unsupported 8-cation-layer (100) slab cleaved from ferroelectric o-ZrO2 (Pca21), clean slab with relaxed in-plane lattice vectors, areas from the initial (as-cut) cell, polar axis along [001] by r2SCAN+rVV10 (remark: this method missed its lab check; the film left that phase as it relaxed, and what it became depends on the search) → interlayer relaxation between cation layers 1 and 2 relative to the bulk (numbered from the surface, averaged over both faces) -5.9 %, interlayer relaxation between cation layers 2 and 3 relative to the bulk (numbered from the surface, averaged over both faces) 4.2 %, interlayer relaxation between cation layers 3 and 4 relative to the bulk (numbered from the surface, averaged over both faces) -6.5 %, interlayer relaxation between cation layers 4 and 5 relative to the bulk (numbered from the surface, averaged over both faces) 3.8 %
vacuum-separated HfO2 (101) slab containing 12 cation planes and constructed from the nonpolar orthorhombic structure (space group Pbcn), Miller indices referred to a 4.9 × 5.7 × 5.2 Å cell, clean surface by r2SCAN+rVV10 (remark: this method missed its lab check) → interlayer relaxation between cation layers 1 and 2 relative to the bulk (numbered from the surface, averaged over both faces) -33.3 %, interlayer relaxation between cation layers 2 and 3 relative to the bulk (numbered from the surface, averaged over both faces) 17.7 %, interlayer relaxation between cation layers 3 and 4 relative to the bulk (numbered from the surface, averaged over both faces) -6.5 %, interlayer relaxation between cation layers 4 and 5 relative to the bulk (numbered from the surface, averaged over both faces) 3.7 %, interlayer relaxation between cation layers 5 and 6 relative to the bulk (numbered from the surface, averaged over both faces) -2.1 %, interlayer relaxation between cation layers 6 and 7 relative to the bulk (numbered from the surface, averaged over both faces) 1.9 %